Calculated properties

La2AgP2O (C2/m) by r²SCAN with spin–orbit coupling (remark: The undoped crystal's own electrons and holes change the coefficient by 10 μV/K or more up to 10¹⁹ per cm³ at 600 K and up to 10²⁰ at 900 K, and the second set's often at heavier doping and lower temperature too. Those values hang on the gap, and on giving electrons and holes the same relaxation time. r2SCAN usually makes a gap too narrow. HSE06 gives these bands a gap of 0.57 eV) -> Seebeck coefficient α (undoped, direction of maximum σ, T = 300 K) -349 μV/K, Seebeck coefficient α (undoped, direction of maximum σ, T = 600 K) 144 μV/K, Seebeck coefficient α (undoped, direction of maximum σ, T = 900 K) 114 μV/K, intrinsic Seebeck coefficient along the second most conductive axis at 300 K 226 μV/K, intrinsic Seebeck coefficient along the second most conductive axis at 600 K -160 μV/K, intrinsic Seebeck coefficient along the second most conductive axis at 900 K -87 μV/K
Sr2Bi2O2S3 (C2/m) by DFT (r2SCAN) (remark: without LO-TO splitting) -> highest phonon wavenumber at q = 0 (without LO–TO splitting) 581 1/cm
intermetallic Ho2NiSn6 (Cmmm) by DFT (r2SCAN) -> total e–ph coupling constant 0.31, partial λ of the lowest three phonon branches relative to λ_tot 14 %, superconducting transition temperature neglecting 4f magnetic moments 0.00 K, anisotropic-gap critical temperature with the 4f electrons treated as non-magnetic 0.00 K, Sommerfeld constant γ including the electron-phonon factor (1 + λ) 8.6 mJ/(K² mol of formula units), electronic density of states N(E_F) for both spin directions 0.31 per eV per atom
Ag2Ga2TeS3 (C2) by DFT (r2SCAN) -> largest longitudinal piezoelectric stress constant 0.30 C/m2, longitudinal d_max 6.1 pC/N, max. shear d coefficient 14.4 pC/N, magnitude of the hydrostatic piezoelectric strain constant 1.8 pC/N, effective g_33 along the optimum direction 67.0 mV m/N, largest electromechanical coupling k_t² 1.1 %
CaAu2SnSe4 (calcium gold tin selenide) (I222), conduction electrons by r²SCAN with spin–orbit coupling -> S (300 K, doping 1e+18 cm⁻³) -424 μV/K, S (300 K, doping 1e+19 cm⁻³) -232 μV/K, S (300 K, doping 1e+20 cm⁻³) -90 μV/K, S (300 K, doping 1e+21 cm⁻³) -53 μV/K
kyawthuite (BiSbO4) (C2/c), at 300 K by DFT (r2SCAN) -> κ_ph 4.6 W/m·K, isotopically pure κ_ph 4.7 W/m·K, lattice thermal conductivity at a crystallite size of 100 nm 3.1 W/m·K, thermal diffusivity α (lattice only) 1.9 mm²/s, isochoric heat capacity per unit volume 2.40 MJ/(m³ K), heat-capacity-weighted phonon–phonon linewidth in per cent of frequency 1.9
TeSe2 (R-3m), conduction electrons by r²SCAN with spin–orbit coupling (remark: The undoped crystal's own electrons and holes change the coefficient by 10 μV/K or more up to 10¹⁸ per cm³ at 300 K, up to 10¹⁹ at 600 K and up to 10¹⁹ at 900 K, and the second set's often at heavier doping and lower temperature too. Those values hang on the gap, and on giving electrons and holes the same relaxation time. r2SCAN usually makes a gap too narrow. HSE06 gives these bands a gap of 0.21 eV) -> S (600 K, doping 1e+18 cm⁻³) -49 μV/K, S (600 K, doping 1e+19 cm⁻³) -102 μV/K, S (600 K, doping 1e+20 cm⁻³) -75 μV/K
Cu2ZnSnS4 (copper zinc tin sulfide) (Pmn2_1) by r²SCAN with spin–orbit coupling (remark: The undoped crystal's own electrons and holes change the coefficient by 10 μV/K or more up to 10¹⁹ per cm³ at 600 K and up to 10²⁰ at 900 K, and the second set's often at heavier doping and lower temperature too. Those values, of which some even have their sign reversed, hang on the gap, and on giving electrons and holes the same relaxation time. r2SCAN usually makes a gap too narrow. HSE06 gives these bands a gap of 1.22 eV) -> intrinsic conductivity normalised by the relaxation time τ at 300 K 0.00076 ×10¹⁸ per Ω m s, intrinsic conductivity normalised by the relaxation time τ at 600 K 0.091 ×10¹⁸ per Ω m s, intrinsic conductivity normalised by the relaxation time τ at 900 K 0.55 ×10¹⁸ per Ω m s
IrAsS (Pca2_1), at 300 K by DFT (r2SCAN) -> median free path ℓ of the phonons that carry heat 200 nm, thermal-conductivity-weighted median phonon group velocity 3.1 km s⁻¹, κ-weighted median phonon relaxation time 60 ps
CaNiO3 (calcium nickel oxide) (P6_3mc) by r²SCAN+U (remark: has imaginary modes; without LO-TO splitting) -> highest phonon wavenumber at q = 0 (without LO–TO splitting) 709 1/cm
Ti2CN (P4/mmm) by DFT (r2SCAN) -> average linear coefficient of thermal expansion (CTE) at 1000 K 9.1 ppm/K, average linear coefficient of thermal expansion (CTE) at 1300 K 9.2 ppm/K
CuPtRhS4 (Imma) by DFT (r2SCAN) -> frequency ω of the strongest infrared-active mode 362 1/cm, IR intensity of the most intense mode 61.3 km/mol, total integrated IR intensity 225 km/mol, frequency of the highest polar LO mode 380 1/cm